Simulation summary

Rb4HI3 (Pm-3m) | DFT-r2SCAN | E_form: -1.4 eV/atom
HgMgSe2 (Cm) | DFT-PBEsol | E_form: -0.7 eV/atom
InZnNiTi (F-43m) | DFT-r2SCAN | E_form: -0.2 eV/atom
ZrNbSn (I4/mmm) | MACE-MPA-0 (machine-learned potential) | E_form: -0.4 eV/atom
InGa2PAs2 (Cm) | DFT-r2SCAN | E_form: -0.4 eV/atom
Al3Ga2P5 (Imm2) | DFT-PBEsol | E_form: -0.5 eV/atom
Co2MnIn (Fm-3m) | DFT-PBEsol | E_form: 0.1 eV/atom
AlGaAs2 (P21/m) | PET-MAD-S 1.6+D3(BJ) (machine-learned potential) | E_form: -0.3 eV/atom
AgNa4Cl5 (R-3m) | DFT-PBEsol | E_form: -1.6 eV/atom
ZrTa2CN2 (P3m1) | TPSS (remark: doubtful: it includes the strain energy of another functional's geometry) | E_form: -1.1 eV/atom
Mo2TiTaP4 (Pmm2) | PET-OMAD-S (machine-learned potential) | E_form: -1.0 eV/atom
ZnPdAuMg (F-43m) | MACE-MPA-0 (machine-learned potential) | E_form: -0.5 eV/atom